First-principles data

r2SCAN+rVV10 predicts that hexagonal TiB2(10-11) on orthorhombic Sb2Se3(100) has a shortest distance across the interface of 2.01 Å and a potential step due to the interface dipole of 0.00 eV. r2SCAN+rVV10 gives Pm-3m PaIr3(110) on P-4m2 InGaAs2(100) [zincblende (110)] a shortest distance across the interface of 2.34 Å and a potential step due to the interface dipole of 0.32 eV. r2SCAN+rVV10 predicts that tetragonal Zr9S2(001) on hexagonal CdS(11-20) has a shortest distance across the interface of 2.52 Å and a potential step due to the interface dipole of -0.79 eV. r2SCAN+rVV10 predicts that P63/mmc Zr3Al3C5(0001) on Pbcn CaNb2O6(100) has a shortest distance across the interface of 1.72 Å and a potential step due to the interface dipole of 2.53 eV. r2SCAN+rVV10 gives orthorhombic YGe3(001) on cubic Ge(111) a shortest distance across the interface of 2.45 Å and a potential step due to the interface dipole of -0.70 eV. r2SCAN+rVV10 gives cubic LaMg2(110) on cubic Bi4Ge3O12(110) a shortest distance across the interface of 1.94 Å and a potential step due to the interface dipole of -0.13 eV. r2SCAN+rVV10 gives orthorhombic TiB(001) on tetragonal RbN3(001) a shortest distance across the interface of 1.40 Å and a potential step due to the interface dipole of 0.05 eV. r2SCAN+rVV10 gives Pm-3m SrHg(110) on Fd-3m CoAl2O4(110) a shortest distance across the interface of 2.28 Å and a potential step due to the interface dipole of -1.70 eV. r2SCAN+rVV10 predicts that cubic YB12(110) on tetragonal CdZnTe2(100) [zincblende (110)] has a shortest distance across the interface of 2.28 Å and a potential step due to the interface dipole of -1.17 eV. r2SCAN+rVV10 gives cubic LuPd(111) on cubic K2SiF6(111) a shortest distance across the interface of 2.77 Å and a potential step due to the interface dipole of 1.53 eV. r2SCAN+rVV10 gives Pm-3n Nb3Te(100) on I4/mmm Ca4Sb2O(001) a shortest distance across the interface of 2.78 Å and a potential step due to the interface dipole of 0.69 eV. r2SCAN+rVV10 predicts that hexagonal Nb3Te4(10-10) on cubic Cu2O(110) has a shortest distance across the interface of 2.04 Å.